Sc₃Zr (space group P2₁/m) / DFT-LDA (remark: doubtful: it includes the strain energy of another functional's geometry) / ΔEf 0.03 eV per atom
TaAlSi (space group Pmn21), 2 + 2 superlattice / optB86b-vdW (remark: doubtful: it includes the strain energy of another functional's geometry) / ΔEf -0.23 eV per atom